Simulation summary

Within DFT-PBEsol, the (101) surface of tetragonal Fe2B [I4/mcm] (6.4 Å film) is found to have an average DOS within approximately ±0.2 eV of the Fermi level of 0.807 states/eV per atom, a spin polarization P close to the Fermi level of -35.47 % and a highest spin moment of any atom of 2.390 μ_B. IrO4Rh [#65] was studied in DFT-PBE (remark: without LO-TO splitting), where its highest optical phonon frequency at Γ equals 718 cm⁻¹. Within DFT-PBEsol, the (110) facet of CNTaZr [#123] (film 6.7 angstroms in thickness) is found to have an average DOS within approximately ±0.2 eV of the Fermi level of 0.360 states/eV per atom. An Ag substitutional on Ni in Ni2Si2Y [#139] (1/10 substitution) was studied in DFT-r2SCAN, where its average DOS within approximately ±0.4 eV of the Fermi level equals 0.522 states/eV per atom. An In substitutional on Ir in IrO4Ti [#65] (1/4 substitution) was studied in DFT-PBE, where its lattice parameter a equals 6.562 Å, its b lattice parameter equals 6.590 Å, its unit-cell edge length c equals 3.100 Å, its average of the 6 shortest interatomic distances from the doping site equals 2.142 Å and its change in average atomic volume equals 2.368 %. Within PBE0, CGeSeZn [#24] is found to have a computed widest band gap in the vicinity of the Fermi level of 1.339 eV and a computed highest occupied to lowest unoccupied eigenvalue gap of 1.339 eV. A (110) thin film of magnesium monoxide (with a thickness of about 8 Å) was studied in PBE+D3(BJ), where its computed band gap equals 2.8 eV. Within DFT-PBE, a neutral Cl vacancy (4-fold site) in Cs2AgInBr3Cl3 [Fmm2] (30-atom cell, from the pure elements) is found to have a formation energy E_f of 1.8 eV. Within PET-OMAD-S+D3(BJ) (machine-learned potential), ordered Sb2Se0.5Te2.5 [#2] is found to have a V/N of 29 Å3/atom. Within SevenNet-l3i5 (machine-learned potential), MgAl2Se4 [Fd-3m] is found to have an isotropic shear modulus μ (Hill approximation) of 24.71 GPa, a Young's modulus (Voigt–Reuss–Hill average) of 65.77 GPa, a c11 of 80.22 GPa, a c12 of 57.18 GPa, a c44 of 40.92 GPa and a max. Γ phonon freq. (computed cell) of 383.1 cm⁻¹. A (101) film of CuO (about 10 Å thick, with S for the outermost O) was studied in DFT-PBE, where its mean nearest-neighbour distance equals 1.965 Å, its thickness between the outermost atoms equals 10.19 Å and its distance from a substituent to the closest unsubstituted atom of the slab equals 2.144 Å. A15 GaNb3 was studied in DFT-PBE, where its average DOS within approximately ±0.4 eV of the Fermi level equals 1.282 states/eV per atom.